Calculated properties

bare Si0.5Ge0.5(100), with buckled dimers (p(2×2)), one impact of a neutral 35 eV Ar atom, incident along the normal, aimed at a point 0.1 Å from the highest atom, which is Ge, on a line that passes 0.09 Å from Ge at the top and 1.84 Å from Ge 1.7 Å below the top, slab at 0 K, depths below the host's highest atom, negative above it
functional: r2SCAN molecular dynamics
remark: one trajectory, not a mean
kinetic energy of the substrate at t = 1 fs: 0.00 eV
kinetic energy of the substrate at t = 6 fs: 0.00 eV
kinetic energy of the substrate at t = 11 fs: 0.00 eV
kinetic energy of the substrate at t = 16.2 fs: 0.08 eV
kinetic energy of the substrate at t = 23.4 fs: 9.30 eV
kinetic energy of the substrate at t = 43.8 fs: 30.01 eV

pristine monoclinic HfO2(-111), one impact of a neutral 50 eV Ar atom, at 30° polar incidence onto a 0 K slab, trajectory passing 1.97 Å from O 1.0 Å below the top and 0.48 Å from Hf 1.5 Å below the top, depths measured from the host's highest atom, positive downward, negative above
functional: r2SCAN molecular dynamics
remark: one trajectory, not a mean
kinetic energy of the substrate at t = 362.6 fs: 7.11 eV

TiN(100) surface without adsorbates, one impact of a neutral 25 eV Xe atom, perpendicular impact aimed 1.08 Å off the topmost N and 1.12 Å off Ti 0.2 Å under the top, slab held at 0 K, depths counted downward from the highest host atom, negative above it
functional: r2SCAN molecular dynamics
remark: one trajectory, not a mean
kinetic energy of the substrate at t = 60.6 fs: 6.15 eV
kinetic energy of the substrate at t = 102.7 fs: 5.44 eV
kinetic energy of the substrate at t = 175.7 fs: 6.04 eV
kinetic energy of the substrate at t = 198.1 fs: 6.55 eV
kinetic energy of the substrate at t = 216.1 fs: 6.88 eV
kinetic energy of the substrate at t = 250.6 fs: 4.71 eV